First-principles data

We ran rVV10 on Ag2Bi2O2SSe [P4mm] and found that its heat of formation is -0.73 eV/atom.
We ran LDA (VWN) on Zr5Ga [Cmmm] (remark: doubtful: the average over energy may be far from the value at the Fermi level itself, and can even change the other way) and found that its DOS within ~0.2 eV of EF is 1.127 states/eV per atom.
When CdSe [R3m] (-3% axial strain in the [1-100] direction) is calculated with HSE06, the lowest zone-centre optic mode frequency (negative when imaginary) is 24.77 cm^-1.
When hexagonal MnCoGe [P6₃/mmc] (-3% axial strain in the [11-20] direction) is calculated with PBEsol+DMFT, the largest lasting magnetic moment of any d shell in the paramagnetic regime is 3.101 μB and the max. d-shell μ_inst is 3.350 μB.
When AgCdAsS₄ [I-4] (with the lattice vectors of AgZnAsS₄) is calculated with revPBE0, the calculated VBM–CBM gap is 3.38 eV.
When MgTiRhGa [F-43m] is calculated with PBEsol, the electron effective mass m* is 1.60 m₀.
When Nb4B2SnP [P-6m2] is calculated with r2SCAN, the phonon-limited in-plane resistivity ρab at 300 K is 25.18 μΩ cm, the phonon-limited resistivity along the c axis at 300 K is 26.27 μΩ cm, the electron-phonon coupling constant λ is 0.287 and the conduction-electron mean free path at 300 K is 8.056 nm.
When InFeB₂O₆ [R-3] (+2% axial strain in the [11-20] direction) is calculated with r²SCAN+rVV10 (remark: not the ground state), the largest atomic spin magnetic moment is 4.129 μB.
When BaZnAgSnGe [Imm2] is calculated with HSE06, the heat of formation is -0.40 eV/atom.
When NaMgAsO₄ [I-4] is calculated with PBEsol, the volume is 15.3 Å³ per atom.
We ran PBEsol on Sr₄BaO₅ [I4/mmm] and found that its hole eff. mass (directional harmonic avg.) is 0.832 m₀, its Hill shear modulus is 52.16 GPa, its isotropic Young's modulus in the Voigt–Reuss–Hill (VRH) scheme is 130.8 GPa, its elastic constant C11 is 157.5 GPa and its elastic constant C12 is 60.72 GPa.
When Ga₂NAs [P3m1] ((11-20)-plane biaxial strain: +0.5%) is calculated with HSE06, the energy relative to the unstrained structure is 0.017 meV atom⁻¹ and the mean in-plane stress σ∥ (positive = tensile) is 0.730 GPa.